DFT results

According to HSE12s+SOC, the tetragonal Pt3CuAl2 (1 1 0) surface [P4/mmm] (6.0-Å-thick slab) has a theoretical Eg of 0.00 eV.

As measured, Ga2O3 (R-3c) has a band gap of 5.1 eV (α, corundum). At the r²SCAN+rVV10 level, corundum-type gallium oxide shows a theoretical Eg of 3.59 eV.

At the hybrid DFT (HSE06) level, a (110) surface slab of ordered Ta1.5Nb0.5Mn (~9 Å slab cut parallel to {110} of the cubic parent structure, with Co occupying the outermost Mn sites) shows a theoretical Eg of 0.00 eV.

At the r²SCAN+SOC level, monoclinic Sr2PdAg [P21/m] shows a theoretical Eg of 0.00 eV.